At the DD-PBE0 on HSE06 geometries level, Mg on Si's site in 3C-SiC (F-43m) (3C polytype, charge +1, spin 3/2, about Td symmetry, nucleus: Si with 4 C at 1.88 Å, 4.61 Å from the atom with the most spin, mean of 12 alike) shows a net spin on the atom (in its Voronoi cell) of 0.005 electrons.